Computed values

r2SCAN molecular dynamics predicts that the recoil ejection of O from the surface of bare bixbyite Y2O3(111) (kick along the outward normal to the O atom, which has 3 O-Y bonds to the surface and is outermost, 1.94 nm² cell at 0 K, one trajectory after a recoil of 10.19 eV) has a greatest force pulling the O back of 4.95 eV/Å, a rise of the O at the greatest force of 1.07 Å, an angle of its flight from the normal (as the O comes clear) of 13 degrees, a kinetic energy of its lateral motion (as the O comes clear) of 0.07 eV, a kinetic energy of the slab (as the O comes clear) of 0.38 eV and a largest displacement in the slab (as the O comes clear) of 0.21 Å.